Calculated properties

With PBEsol ΔSCF on r2SCAN+rVV10 geometries, we obtain for a surface Zn atom (bonded to 3 O, and to Cl of the adsorbate; 1.7 Å below the adsorbate-free surface's top heavy atom) beside intact adsorbed GaCl3 on bare amorphous InGaZnO4 (coverage 0.86 per nm²) (remark: its lab check passed, but had no case like this; one small patch, and a learned potential made the glass; partly dissociated, with a bond stretched by over 18%) a Zn 2p3/2 CLS relative to the substrate component of 0.41 eV.
Calculations on a surface Zn atom (bonded to 4 O, and to O of the adsorbate; 1.1 Å below the adsorbate-free surface's top heavy atom) beside the adsorbed product of the step OH* + CF3COOH → O2CCF3* + H2O on hydroxylated wurtzite ZnO(0001) surface with 5.6 OH per nm² in bridge sites (areal coverage of 0.92 per square nanometer) with PBEsol ΔSCF on r2SCAN+rVV10 geometries (remark: its lab check passed, but had no case like this; the slab has an unscreened polarization field; the slab's own field lowers the top's lines by roughly 0.2 eV against the substrate's; the product may have lower forms) yield a Zn 2p3/2 CLS relative to the substrate component of 0.37 eV.